At the r²SCAN level, tetragonal Ga₂Ca₃O₆ (No. 139) shows a distance to the next valence band of 0.17 eV. At the r²SCAN level, triclinic VAg₂BaSeS₃ (No. 1) shows an elastic constant (C44) of 15.4 GPa, an elastic constant (C55) of 13.9 GPa, an elastic constant (C66) of 19.1 GPa, an elastic constant (C14) of 5.5 GPa, an elastic constant (C15) of -4.4 GPa and an elastic constant (C16) of -4.7 GPa. At the r²SCAN level, Ca2AuAl7 (P-4m2) shows a permittivity at 633 nm (ε1) of 4.8 and a permittivity at 633 nm (ε2) of 32. According to r²SCAN, hexagonal SnYbEu (No. 194) has a reflectance (450 nm) of 46 %, a reflectance (550 nm) of 49 %, a reflectance (633 nm) of 48 % and a reflectance (650 nm) of 48 %.